First-principles data

PET-OMat-S (machine-learned potential) predicts that Cs2Ac2SeS3 (space group Pm) has an energy of formation of -1.86 eV per atom.
HSE06 gives BaTa2Se6 (space group P-31m) a lowest optical phonon at the zone centre (negative if imaginary) of -56.78 cm⁻¹.
PET-MAD-S 1.6+D3(BJ) (machine-learned potential) gives RbAu3Te2 (space group P-3m1) (remark: without LO-TO splitting) a top optical phonon of 208 cm⁻¹.
PBEsol gives Cs2BiOF5 (space group I4mm) a volume of 22.5 Å³ per atom.
r²SCAN gives InAl2NP2 (space group Imm2) ((001) in-plane biaxial strain of -1.5%) a longest distance from P to its first shell of neighbours of 2.526 Å and a strain normal to the (001) plane of 1.654 %.
WC predicts that SrPtAl2 (space group R3m) has a computed band gap of 0.00 eV.
HISS+SOC gives Cs2CaCd2S4 (space group C2/m) (-1.2% uniaxial strain along [100]) a computed smallest direct gap of 3.456 eV.
PET-MAD-S 1.6 (machine-learned potential) gives In2Al4AsPSb4 (space group Cm) a volume of 28.5 Å³ per atom.
mTASK predicts that CuCd2InS4 (space group I-42m) has a mean electron mass of 0.20 electron masses.
HSE06 predicts that Pb3CdS4 (space group C2/m) has a mean distance from the S site to its 6 nearest neighbours of 2.928 Å.
evGW0@r2SCAN gives Pb3Zn2STe4 (space group Cm) a computed band gap of 1.18 eV.
HSE06 gives Hf2AlSi2 (space group Immm) a density of states within about 0.2 eV of the Fermi level of 0.348 states/eV per atom.
r²SCAN predicts that Si5C (space group P3m1) ((0001) in-plane biaxial strain of +1.6%) has a volume of 17.2 Å³ per atom.
HSE06 gives Y3Au2Ga (space group P4/mmm) (remark: without LO-TO splitting) a top optical phonon of 173 cm⁻¹.
PBEsol+D3(BJ) gives Cd6SeTe5 (space group R3) a hole mass (harmonic mean over directions) of 0.150 m_e.
PBEsol+DMFT predicts that Mn3HgS3Te (space group Pmm2) (remark: not the ground state) has a largest lasting moment of a d shell in the paramagnet of 4.800 μB and a largest instantaneous moment of a d shell of 4.821 μB.
r²SCAN predicts that KSrHgAs (space group F-43m) (in the KSrHgSb lattice) has a mean distance to the nearest neighbour of 3.509 Å and a mean distance from the As site to its 8 nearest neighbours of 3.509 Å.
HSE06 gives ScHf2Rh3 (space group P4/mmm) a density of states within about 0.2 eV of the Fermi level of 0.556 states/eV per atom.
r²SCAN predicts that Ru4NiPdAl4 (space group Amm2) has a density of 8.478 g/cm³, a mean distance to the nearest neighbour of 2.551 Å, a lattice constant a of 4.185 Å, a lattice constant b of 4.186 Å, a lattice constant c of 15.15 Å and a mean distance from Ni to its 14 nearest neighbours of 2.778 Å.
DD-PBE0 gives ordered Hf0.5Zr0.5O2 (space group I-4m2) a computed band gap of 6.47 eV.
PBEsol gives KAgF6 (space group R-3m) (at 1.5 GPa) a mean electronic relative permittivity of 3.071 and a long-wavelength refractive index (mean over directions) of 1.753.
AM05 predicts that wurtzite AlP ((0001) in-plane biaxial strain of +0.8%) has a computed band gap of 1.85 eV. Experiment gives unstrained AlP (F-43m) a band gap of 2.49 eV.
HSE06 predicts that ordered V3Al0.5Ga0.5 (space group Pm-3) has a density of states within about 0.2 eV of the Fermi level of 1.253 states/eV per atom.
PBEsol gives CoMoN2 (space group P63mc) (remark: without LO-TO splitting) a top optical phonon of 800 cm⁻¹.